Computed values

- the reaction Ru(dmbd)(CO)3* → Ru(CO)3* + dmbd* on Ru(10-15), dmbd: 2,3-dimethylbutadiene: optB88-vdW//rev-vdW-DF2 (remark: the same calculation in rev-vdW-DF2 missed its lab check; it probably has a faster way to split; DFT didn't follow the whole path) activation barrier relative to the adsorbed reactant 0.58 eV, transition-state energy referenced to the vapour-phase reactant -4.09 eV
- the reaction (CH3)2NNH2* → N(CH3)2* + NH2* on Mo(110) precovered with 2.3 acac per nm², 1.75 nm² cell, acac: acetylacetonate: optB88-vdW//rev-vdW-DF2 (remark: the same calculation in rev-vdW-DF2 missed its lab check on clean surfaces' barriers; the layer has a lower arrangement that the search missed) activation barrier relative to the adsorbed reactant 0.42 eV
- reaction Rh(CH2CHCHCH2)(Cp)* → Rh(Cp)* + CH2CHCHCH2* on Rh(111) precovered with 1.9 (Cp) per nm², slab area 1.57 × 10⁻¹⁴ cm² per cell: r2SCAN+rVV10//rev-vdW-DF2 (remark: the same calculation in rev-vdW-DF2 missed its lab check on clean surfaces' barriers; an adsorbate's ring lies on the surface, and has nearly left its metal; an adsorbed state may be short-lived; the barrier may be too high, as the path starts above the reactants' lowest state; DFT didn't follow the whole path; the slab's lower magnetic state isn't used) activation barrier relative to the adsorbed reactant 1.24 eV
- the reaction NH3* → NH2* + H* on Ir(111) precovered with 1.9 (Cp) per nm², 1.61 nm² cell: r2SCAN+rVV10//rev-vdW-DF2 (remark: the same calculation in rev-vdW-DF2 missed its lab check on clean surfaces' barriers; the layer has a lower arrangement that the search missed) activation barrier relative to the adsorbed reactant 1.24 eV
- the reaction NH3* → NH2* + H* on Al/Ru-terminated RuAl(110): rev-vdW-DF2 (remark: this method missed its lab check) activation barrier relative to the adsorbed reactant 1.14 eV, transition-state energy referenced to the vapour-phase reactant 0.07 eV
- Al(CH3CH(CH2)CH3)Cl* decomposition to AlCl* and CH3CH(CH2)CH3* on the Al termination of NiAl(100): optB88-vdW//rev-vdW-DF2 (remark: the same calculation in rev-vdW-DF2 missed its lab check; the saddle has no imaginary mode on a rigid slab; the barrier may be too low, as DFT didn't follow the whole path) activation barrier relative to the adsorbed reactant 0.34 eV
- the reaction NiCp(NO)* → Ni(NO)* + (Cp)* on Ni/Si-terminated NiSi(111) precovered with 7.8 Ni per nm², 1.16 nm² cell: r2SCAN+rVV10//rev-vdW-DF2 (remark: the same calculation in rev-vdW-DF2 missed its lab check on clean surfaces' barriers) activation barrier relative to the adsorbed reactant 0.59 eV, transition-state energy referenced to the vapour-phase reactant -3.24 eV